## IrTaTi2 (P42/mmc)
DFT (PBEsol) results
V/N: 15.7 Å³ per atom